Simulation summary

Compound & Symmetry & Case & Theory & Remark & Result \\
\hline
Pt2Mo-type Ni2V & - & (001) facet, 3.8 Å film & PBEsol & - & near-Fermi-level density of states (DOS, window half-width ≈ 0.2 eV) 2.020 states/eV per atom \\
Cu & - & (111) facet, 12.6 Å film & rSCAN & - & near-Fermi-level density of states (DOS, window half-width ≈ 0.2 eV) 0.295 states/eV per atom \\
rock-salt TiC & Fm-3m & (001) surface, 4.3 Å film & PBE & - & near-Fermi-level density of states (DOS, window half-width ≈ 0.2 eV) 0.205 states/eV per atom \\
Mo & Im-3m & - & PBEsol & - & near-Fermi-level density of states (DOS, window half-width ≈ 0.2 eV) 0.621 states/eV per atom; mean magnitude of the group velocity on the Fermi surface 8.056 10⁵ m/s \\
FeNiB2 & P21/m & (010) surface, 4.5 Å film & PBE & doubtful & near-Fermi-level density of states (DOS, window half-width ≈ 0.2 eV) 0.672 states/eV per atom \\
Ta2Si & - & film, in (101) orientation,, about 10 Å thick, with Zr for the outermost Si & r2SCAN & - & near-Fermi-level density of states (DOS, window half-width ≈ 0.2 eV) 0.617 states/eV per atom \\
Hf2Si & I4/mcm & (101) surface, 4.0 Å film & LDA & - & near-Fermi-level density of states (DOS, window half-width ≈ 0.2 eV) 0.949 states/eV per atom \\
NbSiC2 & R3m & (11-20) surface, 9.6 Å film & PBEsol & - & near-Fermi-level density of states (DOS, window half-width ≈ 0.2 eV) 0.323 states/eV per atom \\